Calculated properties

fluorinated m-HfO2 (001) slab, 7.6 bridging F/nm², then 0.9/nm² O each exchanged for 2 F, recoil ejection of HfF3 from the surface, kick along the outward normal to the entire HfF3 group with the ligands it shares with neighbours, 4 Hf–O and 3 F–Hf surface bonds, Hf 2.30 Å beneath the top atom, cell area 1.06 nm², 0 K | r2SCAN molecular dynamics (remark: not checked against measurements; may be off, as the trajectory didn't conserve energy well; a weaker kick sends it skimming sideways, and might free it in the end; the threshold for a recoil of one of its atoms alone could be quite different) | recoil ejection threshold for Hf leaving as HfF3O 23.9 eV
H-Ge(100)(2×1) with one Ge-H bond on each dimer atom, recoil ejection of H from the surface, kick 25° from the outward normal at a random open azimuth to the outermost H, which has 1 H-Ge bond to the surface, 1.28 nm² cell at 0 K | r2SCAN molecular dynamics (remark: this method missed its lab check on differences between elements' cohesive energies) | threshold recoil energy E_th 3.23 eV | ratio of threshold recoil energy to frozen-atom removal energy 1.02
initially bare cubic TaN(100), then modified (N replaced by O: 1.3 per nm²), recoil ejection of O from the surface, O knocked outward at 0° to the surface normal, no atom higher, 1 O-Ta bond to the substrate, 0.77 nm² supercell at 0 K | r2SCAN molecular dynamics (remark: not checked against measurements) | threshold recoil energy E_th 8.97 eV | ratio of threshold recoil energy to frozen-atom removal energy 1.02
pristine Cu(111) after an uptake of 18.2 Cl atoms nm⁻², recoil ejection of Cl from the surface, outermost surface Cl, 2-fold coordinated to Cu, kicked straight out along the normal, lateral cell area 0.66 nm², 0 K | r2SCAN molecular dynamics (remark: this method missed its lab check on differences between elements' cohesive energies; may be off, as the trajectory didn't conserve energy well) | threshold recoil energy E_th 4.26 eV | ratio of threshold recoil energy to frozen-atom removal energy 1.12
initially bare MgO(100), with O replaced by 2 F at 8.5 per nm², recoil ejection of MgF4 from the surface, kick along the outward normal to the group MgF4 as a whole with ligands that it shared with its neighbours, which has 1 Mg-O and 6 F-Mg bonds to the surface and whose Mg is outermost, 1.41 nm² cell at 0 K | r2SCAN molecular dynamics (remark: not checked against measurements; the threshold for a recoil of one of its atoms alone could be quite different) | recoil ejection threshold for Mg leaving as MgF2 10.9 eV
pristine Ru(0001) after an uptake of 1.3 O atoms nm⁻², recoil ejection of RuO from the surface, kick along the outward normal to the group RuO as a whole with ligands that it shared with its neighbours, which has 9 Ru-Ru and 2 O-Ru bonds to the surface and whose Ru lies 1.09 Å below the highest atom, 0.76 nm² cell at 0 K | r2SCAN molecular dynamics (remark: this method missed its lab check on differences between elements' cohesive energies; the threshold for a recoil of one of its atoms alone could be quite different) | threshold recoil energy (at which the Ru leaves as Ru) 9.80 eV
a-SiO2 with 1.4 free OH/nm², recoil ejection of Si from the surface, Si knocked outward at 0° to the surface normal, starting 1.27 Å below the highest atom, 4 Si-O bonds to the substrate, 1.45 nm² supercell at 0 K | r2SCAN molecular dynamics (remark: not checked against measurements; a learned potential made the glass) | threshold recoil energy E_th 22.8 eV | ratio of threshold recoil energy to frozen-atom removal energy 1.17
Si0.5Ge0.5(100) terminated with OH on the Si and H on the Ge of every mixed Si–Ge dimer, in an alternating arrangement along the row, recoil ejection of Si(OH) from the surface, T = 0 K, supercell area 1.22 nm², outward normal recoil of the whole Si(OH) species, with its Si atom 2.10 Å deeper than the topmost atom and 3 Si–Ge bonds to the surface | r2SCAN molecular dynamics (remark: not checked against measurements; a weaker kick sends it skimming sideways, and might free it in the end; the threshold for a recoil of one of its atoms alone could be quite different) | threshold recoil energy E_th 7.34 eV | ratio of threshold recoil energy to frozen-atom removal energy 1.29
β-Si3N4(0001) with 6.0 Si-H and 6.0 NH per nm², recoil ejection of SiH from the surface, kick along the outward normal to the group SiH as a whole, which has 3 Si-N bonds to the surface and whose Si lies 1.16 Å below the highest atom, 1.50 nm² cell at 0 K | r2SCAN molecular dynamics (remark: not checked against measurements; may be off, as the trajectory didn't conserve energy well) | recoil ejection threshold for Si leaving as SiH2(NH) 19.4 eV
rearranged form of fluorinated wurtzite ZnO(10-10), with F, recoil ejection of F from the surface, kick 25° from the outward normal at a random open azimuth to the outermost F, which has 2 F-Zn bonds to the surface, 1.34 nm² cell at 0 K | r2SCAN molecular dynamics (remark: not checked against measurements; a weaker kick sends it skimming sideways, and might free it in the end) | threshold recoil energy E_th 6.52 eV | ratio of threshold recoil energy to frozen-atom removal energy 1.17
pristine Al(100) after an uptake of 6.3 Cl atoms nm⁻², recoil ejection of AlCl from the surface, kick along the outward normal to the group fragment of 1 Al and 1 Cl as a whole with ligands that it shared with its neighbours, which has 7 Al-Al and 1 Cl-Al bonds to the surface and whose Al lies 5.03 Å below the highest atom, 1.27 nm² cell at 0 K | r2SCAN molecular dynamics (remark: this method missed its lab check on differences between elements' cohesive energies; the threshold for a recoil of one of its atoms alone could be quite different) | threshold recoil energy E_th 4.81 eV | ratio of threshold recoil energy to frozen-atom removal energy 1.17
hydrogen-modified monolayer MoS2 with 1.4 H per nm², recoil ejection of SH from the surface, T = 0 K, supercell area 1.40 nm², outward normal recoil of the whole SH species, with its S atom 1.06 Å deeper than the topmost atom and 3 S–Mo bonds to the surface | r2SCAN molecular dynamics (remark: not checked against measurements) | threshold recoil energy E_th 3.34 eV | ratio of threshold recoil energy to frozen-atom removal energy 1.11